Computed values

Crystal	Method	Remark	Em of the Ti–vacancy complex on Mo sites, ∥ [001] [eV]	Em of the Ti–vacancy complex on Mo sites, ∥ [3-50] [eV]	Ti interstitial(cy) migration barrier along [001] [eV]
Ti diffusion along the Σ17 (530)[001] symmetric tilt grain boundary in bcc Mo	RPBE	the same calculation in r2SCAN missed its lab check	1.68	1.72	1.21